We ran DFT-PBEsol on a (10-10) slab of NiCuSb2 in P-3m1 (14.0 Å thick film) and found that its surface energy is 0.84 J/m². When the (110) surface of Pd2NiAu in P4/mmm (7.9 Å film) is calculated with DFT-PBEsol, the surface energy is 1.81 J/m². We ran GAM on a (001) slab of Ga2Al in P4/mmm (18.4 Å thick film) and found that its surface energy is 0.17 J/m². We ran LAK on a (001) slab of Pb2CdS3 in Immm (6.1 Å thick film) (remark: doubtful: it includes the strain energy of another functional's geometry) and found that its surface energy is 0.53 J/m². We ran DFT-HSE06 on the (10-10) surface of Pb2Sn4S3Se3 in P-3m1 (10.8 Å film) (remark: doubtful: it includes the strain energy of another functional's geometry) and found that its surface energy is 0.22 J/m². When a (10-10) slab of Ta4Nb5 in P-3m1 (12.0 Å thick film) is calculated with DFT-PBEsol, the surface energy is 2.74 J/m². When a (010) slab of Cd4HgS4Te in Cm (8.4 Å thick film) is calculated with DFT-HSE06, the surface energy is 0.30 J/m². We ran DFT-PBEsol on a (110) slab of Y2ZnIn in P4/mmm (7.6 Å thick film) and found that its surface energy is 1.13 J/m².